Computed values

## Mo3N [No. 182]
TM results
theoretical band-gap energy: 0.00 eV

## PdPtBa4 [No. 12]
DFT-PBEsol results
formation enthalpy: -0.50 eV atom⁻¹